Within DFT-r2SCAN, NaSi2N3 (space group Cmc21) (at 600 K) is found to have a κ_ph of 17 W m⁻¹ K⁻¹, an isotope-pure lattice thermal conductivity (LTC) of 17 W m⁻¹ K⁻¹, a lattice thermal conductivity at a grain size of 100 nm of 10 W m⁻¹ K⁻¹, a thermal diffusivity of the lattice of 5.2 mm²/s, an isochoric volumetric heat capacity of 3.35 MJ/(m³ K) and an anharmonic phonon linewidth as a percentage of phonon frequency (weighted by heat capacity) of 1.3.

Within r2SCAN+rVV10, Ba2MgP2 (space group Cmc21, No. 36) (calculated at 600 K) is found to have a κ_ph of 1.4 W m⁻¹ K⁻¹, an isotope-pure lattice thermal conductivity (LTC) of 1.4 W m⁻¹ K⁻¹, a lattice thermal conductivity at a grain size of 100 nm of 1.1 W m⁻¹ K⁻¹, a thermal diffusivity of the lattice of 1.0 mm²/s, an isochoric volumetric heat capacity of 1.35 MJ/(m³ K) and an anharmonic phonon linewidth as a percentage of phonon frequency (weighted by heat capacity) of 3.9.